Computed values

InMgY (P-62m), crystal structure from r2SCAN by DFT (PBEsol) → ρλ along the a axis at constant λ 117 ×10⁻¹⁶ Ω m², (ρ₀λ)_c, constant mean free path 46.5 ×10⁻¹⁶ Ω m², ρ×λ figure of merit (constant mean free path, from the isotropic average of the conductivity tensor) 77.9 ×10⁻¹⁶ Ω m²
tetragonal (P42/nmc) Hf0.5Zr0.5O2 with Ba on 3.12% of the cation sites and compensating vacancies on 1.56% of the O sites, clamped to the polar phase's (001) plane at -2% biaxial strain, in its own lowest orientation, one quasi-random Zr16Hf15BaO63 cell by r²SCAN+rVV10 (remark: the tetragonal cell is distorted, and is tetragonal only on average) → V/N_cation 33.16 Å^3, mean in-plane stress (tensile positive) -6.1 GPa
Ir2BaB2 (I4/mmm), crystal structure from r2SCAN by hybrid DFT (HSE06) → ρλ along the a axis at constant λ 27.4 ×10⁻¹⁶ Ω m², (ρ₀λ)_c, constant mean free path 50.9 ×10⁻¹⁶ Ω m², ρ×λ figure of merit (constant mean free path, from the isotropic average of the conductivity tensor) 32.4 ×10⁻¹⁶ Ω m²
β-ZrF4 (100) surface, reaction Zr* + F* + CH3OH(g) → Zr(OCH3)* + HF(g) at a top Zr atom (originally bonded to 6 F), 1.54 nm² surface cell by HSE06-D3(BJ)//r²SCAN+rVV10 (remark: not checked against measurements) → reaction energy of the ligand's uptake -0.10 eV
a-InGaZnO4 (low density, 4.75 g/cc), O atom (bonded to 2 In and 2 Zn; 2.84 Å from the defect) at an O vacancy holding one H (charge +1; as H on metal; the missing O was bonded to 1 In and 3 Zn; nearest metals Zn at 1.9 Å, In at 1.9 Å, Zn at 2.0 Å, Zn at 3.1 Å and Zn at 3.2 Å) by DFT (r2SCAN) (remark: not checked against measurements; a learned potential made the glass; without the cell's charged background, about 0.2 eV higher per unit of positive charge; with the core hole its sign may differ) → initial-state chemical shift of the O 1s binding energy from its mean in the defect-free film -0.07 eV, O 1s BE shift (initial state only, same atom, defective minus pristine) 0.08 eV
Cu diffusion along the (21-31) twin boundary in hcp Ru by RPBE (remark: the same calculation in r2SCAN missed its lab check) → diffusion activation energy along [-12-1-3], including any defect formation 2.31 eV, activation energy including any defect formation (in the plane, perpendicular to [-12-1-3]) 2.83 eV, activation energy in the easiest direction minus the bulk value -2.12 eV, activation energy of the triple product sδD_gb minus that of bulk diffusion (easiest direction) -2.76 eV
AlFI2 adsorbed on Al-terminated γ-TiAl(110) by RPBE//rev-vdW-DF2 (remark: the same calculation in rev-vdW-DF2 missed its lab check; some starts fell apart, so it may be short-lived) → binding energy to the surface (negative if bound) -1.51 eV, formation energy taking Al(s), HF(g), HI(g) and H2(g) as the reference states -4.47 eV
a free-standing (111) film of 5 cation layers cut from monoclinic (P21/c) ZrO2, with 1 HF taken up on each face per 49 Å² cell by r²SCAN on r²SCAN+rVV10 geometries (remark: not checked against measurements; sensitive to the arrangement of H) → magnitude of the vacuum potential step across the slab 0.00 eV
Al2O3 (R-3c), corundum prototype, 1D strain along the normal to (10-10), transverse lattice vectors frozen by DFT (r2SCAN) → lowest vibrational frequency of a small supercell strained 12% in tension (rigid translations removed, imaginary shown as negative) 4.75 THz
gas-phase reaction Ge(CH2Ph)Cl3 → GeCl3 + CH2Ph by a collision-limit estimate on r²SCAN-D4//PBE0-D3(BJ) (remark: not checked against measurements) → log10 k_∞ (s⁻¹), upper bound, 200 °C -7.3, log10 k_∞ (s⁻¹), upper bound, 300 °C -2.5, log10 k_∞ (s⁻¹), upper bound, 400 °C 0.9
2H-MoSe2 (P63/mmc), interstitial N by r²SCAN+rVV10 with HSE06 band edges (remark: a lower state may be missing) → E_ZPL (electron capture, initial charge 0) 0.75 eV, relaxation energy for electron capture in charge state 0 0.15 eV, mean energy of the phonons coupled to electron capture by a center of charge 0 23 meV, lower bound on the electron–phonon coupling strength (Huang–Rhys S) for electron capture at defect charge 0 6.6, classical NMP barrier (e⁻ capture, initial charge state 0) 0.57 eV, free-to-bound emission linewidth at room temperature (electron capture in charge state 0) 0.22 eV
H/Si0.25Ge0.75(001)-(2×1) (covered except at the reacting site), band of the antisymmetric Ge-H stretch of GeH3 bonded to Si (4 modes per cell) at the reacting site after the step Ge2H6(g) → GeH3* + GeH3* (at the two atoms of one dimer (bare Si and bare Si)), cell area 2.5 nm² by DFT (PBEsol) (remark: the product may have lower forms) → avg. bond length (stretching bonds) 1.538 angstrom
gaseous ZnMe2(SMe2), name: (dimethyl sulfide)dimethylzinc by ωB97X-D3(BJ) → zero-point vibrational energy 4.041 eV
a-HfO2 slab with 6.7 surface OH per nm², reaction O-H* + HfCp2Me2 → O-Hf(C5H5)Me2* + CpH (HfCp2Me2 = bis(cyclopentadienyl)dimethylhafnium) at a full inhibitor layer of trimethoxy(propyl)silane (bound by Si(nPr)(OMe)3 + H* → SiC5H13O2* + CH4O; 2.5 per nm²), less one molecule per cell,, 1.19 nm² supercell by ωB97M-V//r²SCAN+rVV10 (remark: not checked against measurements; from a constrained structure, not a true saddle; one patch of a glass that a learned potential made) → transition-state energy relative to the separated reactants 1.94 eV, E_a from the adsorbed state 3.13 eV, transition-state energy difference between the inhibited and uninhibited surfaces (inhibited − uninhibited, each at its best site) 1.89 eV
AlRu (Pm-3m), [011]-oriented step edge on the aluminum-terminated (100) face, no reconstruction, monolayer-high by DFT (PBEsol) (remark: the same calculation in r2SCAN+rVV10 missed its lab check) → isolated-ledge energy per unit length extrapolated from vicinal surfaces with 4.2–12.6 Å wide terraces 309.6 meV/Å
first intermediate in the aqueous cleavage of the Si-O bond of Si(CH2SiH3)(OH)2-OSiH3 (a cluster model of a low-k film or a silane's monolayer) by HF2⁻, 3 further explicit waters, etchant at 1 mol/L, associative path; at this point: adduct by B3LYP-D4/C-PCM → internuclear distance of the scissile Si–O bond to the leaving group 1.668 angstrom, new Si–F bond length 1.733 angstrom, bond angle between the newly attached and departing groups 92 degrees
gaseous OtBu, name: tert-butoxyl radical by ωB97X-D3(BJ) → zero-point vibrational energy 3.354 eV
palladium–xenon neutral-atom pair in isolation, for the lowest state found, signed by the polarity of the xenon end by scalar-relativistic r²SCAN → dipole moment at a separation of 1.4 Å -1.60 D, dipole moment at a separation of 1.5 Å -1.77 D, dipole moment at a separation of 1.6 Å -1.77 D, dipole moment at a separation of 1.8 Å -1.45 D, dipole moment at a separation of 2 Å -0.95 D, dipole moment at a separation of 2.2 Å -0.45 D
cyclo[CH(SiI2)CHCHCHCH] on the (111) face of C54 TiSi2, Si-terminated by RPBE//rev-vdW-DF2 (remark: the same calculation in rev-vdW-DF2 missed its lab check) → formation energy referenced to gas-phase HI, SiH4, CH4 and H2 5.55 eV
formation of cyclo[CH2CH2CH2CH2CH2CH]* and H* from cyclo[CH2CH2CH2CH2CH2CH2]* on the Rh(111) facet by rev-vdW-DF2 (remark: this method missed its lab check) → activation energy from the adsorbed reactant 0.64 eV, transition-state energy referenced to the vapor-phase reactant -0.09 eV
amorphous SiO2 with 4.1 OH per nm², reaction O-H* + AlMe2(OiPr) → O-AlMe(OiPr)* + CH4 (AlMe2(OiPr) = isopropoxodimethylaluminium) at a full inhibitor layer of acetic acid (bound by AcOH + OH* → C2H3O2* + H2O; 3.4 per nm²), 1.45 nm² cell by HSE06-D3(BJ)//r²SCAN+rVV10 (remark: not checked against measurements; an unconfirmed saddle; one patch of a glass that a learned potential made; the slab has a lower form) → transition-state energy relative to the separated reactants -0.17 eV, E_a from the adsorbed state 1.26 eV, transition-state energy difference between the inhibited and uninhibited surfaces (inhibited − uninhibited, each at its best site) 0.94 eV
post-reaction complex of the silylation AlH(CH3)2 + Si2Cl6 → AlH(SiCl3)(CH3) + SiCl3CH3 in the gas phase, singlet state by ωB97X-D3(BJ) → d(Al–C) for the bond broken by the reaction 3.74 angstrom, Al-C Mayer bond order (bond broken by the reaction) 0.00, interatomic distance for the Si–Si bond that undergoes cleavage 4.52 angstrom, MBO(Si–Si), bond broken by the reaction 0.00, d(Al–Si) for the bond formed by the reaction 2.45 angstrom, Mayer bond order (MBO) of the Al–Si bond created during the reaction 0.80
wurtzite GaN, vacancy–F complex (V_Ga–F_i), charge -1, spin 1/2, about C1 symmetry, nucleus: N with 4 Ga at 1.94 to 1.96 Å, 2.92 Å from the atom with the most spin by hybrid DFT (HSE06) → isotropic hyperfine parameter A_iso of ¹⁴N 5.82 MHz, b(¹⁴N) in A∥ = a + 2b 2.10 MHz, ¹⁴N NQCC -0.10 MHz, asymmetry parameter η 0.85, Voronoi atomic spin population ρ 0.037 electrons, PAW-sphere s spin population of the atom 0.003 electrons
near-interface trivalent germanium (two Ge back bonds, one O back bond), GeO2 on Ge(001), 0.9 Å into the Ge from interface 1, total charge 0, reaction: Ge-H + H2O → Ge-OH + H2 by DFT (r2SCAN) (remark: one path at one site in one model; an end point may not be fully relaxed; more than one step, with one saddle converged; the products have a lower arrangement; not checked against measurements) → backward barrier 0.51 eV